First-principles data

Formula & Symmetry & Theory & DOS within ~0.2 eV of E$_F$ [states/eV per atom] \\
\hline
Cd6 N1 Si2 & Fm$\bar{3}$m & LAK & 0.318 \\